Simulation summary

Task: estimate the HSE06 ΔSCF on r2SCAN+rVV10 geometries result for a surface O atom (bonded to Si, and to Al of the adsorbate; 0.3 Å below the adsorbate-free surface's top heavy atom) beside the adsorbed product of the step O-AlMe2* + N2O → O-AlMe(OMe)* + N2 (earlier: AlMe3 monomer binds at O-H and loses Me as CH4) on α-cristobalite SiO2(101) with 4.9 single silanols per nm² (coverage 0.61 per nm²) (remark: its lab check passed, but had no case like this; the product may have lower forms).
Answer: BE(O 1s) relative to E_vac of the surface prior to adsorption (single-line experimental calibration) 536.74 eV and O 1s chemical shift referenced to the substrate's own O 1s line -1.21 eV

Q: What does PBEsol ΔSCF on r2SCAN+rVV10 geometries give for a surface O atom (bonded to 2 Hf, and to Al of the adsorbate; 0.6 Å below the adsorbate-free surface's top heavy atom) beside the adsorbed product of the step O-H* + AlMe2Cl → O-AlMeCl* + CH4 on hydroxylated m-HfO2(001) slab with 7.6 bridge-bonded OH per nm² of surface (adsorption density 0.95 nm⁻²) (remark: its lab check passed, but had no case like this; the product may have lower forms)?
A: The BE(O 1s) relative to E_vac of the surface prior to adsorption (single-line experimental calibration) is 535.34 eV and the O 1s chemical shift referenced to the substrate's own O 1s line is -0.06 eV.

Q: What does HSE06 ΔSCF on r2SCAN+rVV10 geometries give for a surface O atom (bonded to Zn, and to B of the adsorbate; accepting an H bond from O; 0.5 Å above the adsorbate-free surface's top heavy atom) beside intact adsorbed BCl3 on hydroxylated wurtzite ZnO(0001) (5.6 bridging OH/nm²) (adsorption density 0.92 nm⁻²) (remark: its lab check passed, but had no case like this; the slab has an unscreened polarization field; the slab's own field lowers the top's lines by roughly 0.2 eV against the substrate's; at best metastable, as a reacted form is lower; a bond of the surface opens)?
A: The BE(O 1s) relative to E_vac of the surface prior to adsorption (single-line experimental calibration) is 533.54 eV and the O 1s chemical shift referenced to the substrate's own O 1s line is 0.42 eV.